[PBEsol+DMFT] FePb in P6/mmm: largest persistent d-electron local moment in the paramagnet = 2.113 Bohr magnetons, max. d-shell μ_inst = 2.487 Bohr magnetons
[r2SCAN] CaAg3Ga2 in Cmmm, -1% biaxial strain in the (001) plane (remark: without LO-TO splitting): top zone-centre optical mode = 234 cm^-1